Compound; Space group; Case; Theory; Remark; Result
MgRhSi2; Cmcm; (010) face, film thickness 4.5 Å; r2SCAN+D3(BJ)-ATM; -; work function 4.34 eV
TiBr2; C2/m; neutral V_Br (site 2 of 2), 36-atom simulation cell, Ti-rich chemical potentials; SevenNet-0+D3(BJ) (machine-learned potential); -; formation energy 1.12 eV
CaB2NbO6; R-3; neutral Li interstitial, 40-atom cell, from the pure elements; r2SCAN meta-GGA; -; formation energy 0.76 eV
Ti4Fe5Al; P4/mmm; -; HSE06 hybrid DFT; doubtful: it includes the strain energy of another functional's geometry; formation energy 0.00 eV/atom